r2SCAN+rVV10 run on ScBr3 (scandium bromide) in R-3, No. 148 finished: single-crystal elastic constant C11 = 42.3 GPa, single-crystal elastic constant C12 = 13.9 GPa, single-crystal elastic constant C13 = 4.4 GPa, single-crystal elastic constant C33 = 24.4 GPa, single-crystal elastic constant C44 = 5.9 GPa, single-crystal elastic constant C14 = 0.1 GPa
r2SCAN run on ScHf3N in Pmn21 finished: single-crystal elastic constant C11 = 262 GPa, single-crystal elastic constant C12 = 54.9 GPa, single-crystal elastic constant C13 = 76.7 GPa, single-crystal elastic constant C22 = 202 GPa, single-crystal elastic constant C23 = 62.5 GPa, single-crystal elastic constant C33 = 239 GPa